Simulation summary

| Formula | Symmetry | Case | Method | Calculated band gap [eV] | experimental value |
|---|---|---|---|---|---|
| Ba2Rh | No. 225 | lattice fixed to that of Sr2Rh | optPBE-vdW | 0.0 | - |
| CuFrS | No. 63 | - | hybrid DFT (HSE06) | 2.6 | - |
| WTi | P42/mmc | - | hybrid DFT (HSE06) | 0.0 | - |
| FGaSe | No. 12 | - | HSE06+D3(BJ) | 3.1 | - |
| C2SiW | No. 186 | - | hybrid DFT (HSE06) | 0.0 | - |
| SrHfO3 | C2/m | - | hybrid DFT (HSE06) | 5.3 | SrHfO3 (cubic perovskite, Pm-3m): band gap = 6.1 eV |
| γ-InSe | No. 160 | under uniaxial strain of -3% in the [1-100] direction | GW (G₀W₀@HSE06) | 1.8 | unstrained InSe (γ, R3m): band gap = 1.29 eV |
| CuIn2O4 | No. 130 | lattice fixed to that of Bi2CuO4 | HISS | 2.8 | - |
| Cu2MgSe4Si | No. 31 | +4.5% shear deformation between [010] and [100] | hybrid DFT (HSE06) | 2.1 | - |
| AgMg2RbSb2 | No. 99 | - | hybrid DFT (HSE06) | 0.0 | - |
| BaPtZn | P63/mmc | +1% uniaxial strain along [11-20] | OFR2 | 0.0 | - |
| MgGeP2 | I-42d | - | hybrid DFT (HSE06) | 2.1 | MgGeP2 (sphalerite, F-43m): band gap = 2.0 eV |